{"compound": "WGe2", "space_group": "I4/mmm", "system": "substitutional gold on the tungsten site (Au(W)), 1 of 9 replaced", "method": "HSE06", "N(E) within ~0.4 eV of E_F [states/eV per atom]": 0.172}
{"compound": "ZrTiSe2Te2", "space_group": "P3m1", "system": "neutral Te vacancy (next to 3 Zr), 24-atom cell", "method": "rev-vdW-DF2", "N(E) within ~0.4 eV of E_F [states/eV per atom]": 0.571}
{"compound": "Au12Ge", "space_group": "Im-3", "method": "LDA", "remark": "doubtful", "N(E) within ~0.4 eV of E_F [states/eV per atom]": 0.369}
{"compound": "BaCuSi", "space_group": "P213", "system": "Y substituting for Ba, 1 in 8", "method": "PBEsol", "N(E) within ~0.4 eV of E_F [states/eV per atom]": 0.526}
{"compound": "TaPd3", "space_group": "P63/mmc", "method": "vdW-DF3-opt2", "N(E) within ~0.4 eV of E_F [states/eV per atom]": 0.465}
{"compound": "ScPdCu2Ni2", "space_group": "Imm2", "method": "N12-SX", "N(E) within ~0.4 eV of E_F [states/eV per atom]": 0.354}
{"compound": "Ca3Pt2Ga4", "space_group": "C2/m", "method": "vdW-DF3-opt2", "N(E) within ~0.4 eV of E_F [states/eV per atom]": 0.508}
{"compound": "Sc8Se3S4", "space_group": "C2/m", "system": "N substituting for S (site 3 of 3), 1 in 8", "method": "GAM", "N(E) within ~0.4 eV of E_F [states/eV per atom]": 0.522}